Compound & Case & Method & Remark & Result \\
\hline
lutetium-doped wurtzite AlN (33.3% of cation sites) & (0001) film at 0% biaxial strain, one quasi-random Al32Lu16N48 cell, uniform polarization reversal through the layered hexagonal structure & HSE06 on r²SCAN+rVV10 geometries & not checked against measurements & activation barrier for ferroelectric switching 332.1 meV per formula unit \\
one W atom on free-standing pristine monolayer 1H-WS2 & - & HSE06+rVV10 on r²SCAN+rVV10 geometries & the same calculation in r2SCAN+rVV10 missed its lab check & energy at the penetration transition state, referenced to the free atom 0.83 eV \\
a-SiO$_2$ slab with 4.1 surface OH per nm² & reaction O-H* + Ru(tmm)(CO)3 → O-Ru(CO)3(tmm·H)* (Ru(tmm)(CO)3 = tricarbonyl(trimethylenemethane)ruthenium) at a full inhibitor layer of (tert-butyl)(dimethylamino)dimethylsilane (bound by SiMe2(tBu)(NMe2) + H* → SiC6H15* + C2H7N; 2.1 per nm²), 1.45 nm² cell & optB88-vdW//r²SCAN+rVV10 & not checked against measurements; from a constrained structure, not a true saddle; one patch of a glass that a learned potential made; the slab has a lower form & TS energy relative to separated reactants 0.85 eV; surface reaction barrier starting from the adsorbed state 1.75 eV; increase in TS energy caused by the inhibitor, relative to the uninhibited surface, each at its best site 0.95 eV \\
P42/nmc-phase Hf$_{0.5}$Zr$_{0.5}$O$_2$ whose cation sites are 3.12% Mg and whose O sites are 1.56% vacant, the vacancies compensating the dopant & clamped to the polar phase's (001) plane at -3% biaxial strain, in its own lowest orientation, one quasi-random Zr16Hf15MgO63 cell & PBEsol & not checked against measurements & smallest pseudocubic lattice constant 4.882 Å; second-longest pseudocubic lattice parameter 5.077 Å; largest pseudocubic lattice parameter 5.204 Å \\
CHCHCHCHC* dissociation into CHCHCHC* and CH* on Rh(111) & - & RPBE//rev-vdW-DF2 & not checked against measurements & Δ$_r$E for separately adsorbed species 0.12 eV \\
amorphous Al$_2$O$_3$ surface with OH at an areal density of 7.2 nm⁻² & F atom (in F5Mo; bonded to Mo; accepting 2 H bonds from O) of reacted MoF6 (split into F5MoO (with O from the slab, with no bond to the surface) and F (on Al)), coverage 0.90 per nm² & r²SCAN on r²SCAN+rVV10 geometries & one small patch, and a learned potential made the glass; the surface is metastable, as it has a lower form; includes a rearrangement of the slab; other products may be lower & Q$_{Bader}$ of F (ground state) -0.77 e; F Bader charge (core-hole state, incl. hole charge) -0.02 e; increase in the adsorbate's Bader electron population with the core hole (an overestimate of the charge transfer) 0.25 \\
Ruddlesden-Popper Sr2ZrO4 & (001) film at +2% biaxial strain, space group P42/ncm & r²SCAN+rVV10 & not checked against measurements & ECoN(Zr) 6; largest deviation of Zr from its ideal lattice site 0.00 Å; largest deviation of O from its ideal lattice site 0.47 Å \\
beryllium–cesium neutral-atom pair in isolation & lowest electronic state found, head-on collision, by centre-of-mass energy & scalar-relativistic PBE0 & not checked against measurements & distance of closest approach r$_0$ at E = 1 eV 2.388 Å; distance of closest approach r$_0$ at E = 3 eV 1.986 Å; distance of closest approach r$_0$ at E = 10 eV 1.519 Å; distance of closest approach r$_0$ at E = 30 eV 1.202 Å; distance of closest approach r$_0$ at E = 100 eV 0.862 Å; distance of closest approach r$_0$ at E = 300 eV 0.607 Å \\
amorphous Ga-Zn oxide (Ga:Zn = 1:1) & O atom (bonded to 1 Ga and 3 Zn; 2.56 Å from the defect) at interstitial H (charge -1; as H on metal; nearest metals Zn at 1.7 Å, Zn at 1.9 Å, Zn at 2.3 Å, Zn at 2.8 Å and Zn at 3.0 Å) & r2SCAN & not checked against measurements; a learned potential made the glass; usually not the lowest form at this charge; includes a lasting rearrangement of the glass; without the cell's charged background, about 0.2 eV higher per unit of positive charge; with the core hole its sign may differ & O 1s binding energy shift in the initial-state approximation, relative to the O mean in the pristine film 0.20 eV; initial-state chemical shift of the O 1s XPS binding energy from the same atom's defect-free value -0.26 eV \\
metathesis reaction NbCl$_5$ + SiH$_2$Cl$_2$ → NbHCl$_4$ + SiHCl$_3$ in the gas phase & - & ωB97X-D3(BJ) & - & ΔS‡(298 K, 1 bar) relative to separated reactants on the singlet surface -175.3 J/(mol K); ΔZPE‡ (singlet, relative to separated reactants) 4.3 kJ/mol \\
H atom elimination from RuO$_2$H$_2$ upon gas-phase electron capture to leave the RuO$_2$H⁻ anion & - & CCSD(T)//ωB97X-D3(BJ) & not checked against measurements; some of this molecule's thresholds have a large triples correction & thermodynamic energy threshold E$_{thr}$ at 0 K 0.14 eV \\
clean (100) surface of TiN & imidazole adsorbed, 1.16 nm² cell & r²SCAN+rVV10 & its electronic state is in doubt & change in the cell's dipole moment on adsorption (positive if its positive end points outward) 0.80 e Å; Δφ on adsorption -1.25 eV; zero-point vibrational energy correction to E$_{ads}$ 0.04 eV; harmonic adsorption entropy at 250 °C and 1 bar -162 J/(mol K) \\